First-principles data

r2SCAN meta-GGA predicts that interstitial Br in CdZn3Se4 in P-43m (remark: with the framework broken) has a binding energy of a single interstitial Br atom of -2.20 eV.

r2SCAN meta-GGA predicts that Br in an interstitial position in Sc$_{3}$ZrN$_{3}$ in I$\bar{4}$3m, #217 (remark: with one N atom pushed out of its site, with the framework broken) has a binding energy of a single interstitial Br atom of -0.52 eV.